First-principles data

Substitutional hafnium on the yttrium site adjacent to substitutional silicon on the yttrium site (HfY–SiY) in bixbyite Y₂O₃ (q = 0, 6-fold coordinated Y site, host Y–O bond lengths 2.25–2.33 Å) was studied in r²SCAN (remark: such values missed their lab check, which had only other elements), where its initial-state ΔBE(Y 3d) vs. defect-free crystal (single atom at r = 3.1 Å from defect center) equals 0.31 eV, its initial-state ΔBE(Y 3d) vs. defect-free crystal (single atom at r = 4.0 Å from defect center) equals 0.27 eV, its initial-state ΔBE(Y 3d) vs. defect-free crystal (single atom at r = 4.4 Å from defect center) equals 0.00 eV, its initial-state ΔBE(Y 3d) vs. defect-free crystal (single atom at r = 4.5 Å from defect center) equals 0.23 eV and its initial-state ΔBE(Y 3d) vs. defect-free crystal (single atom at r = 4.8 Å from defect center) equals 0.08 eV.